Simulation summary

* rhombohedral AlSiS [R$\bar{3}$m], at 2 gigapascals: r2SCAN+D3(BJ) volume 20.4 Å³/atom
* Sn4N [Cmmm]: MACE-MPA-0 (machine-learned potential) volume 23.4 Å³/atom
* Ti2MoNbRu4 [P4/mmm]: HSEsol+SOC volume 14.4 Å³/atom
* rhombohedral CsRbS [R$\bar{3}$m]: PBEsol+D3(BJ) volume 38.1 Å³/atom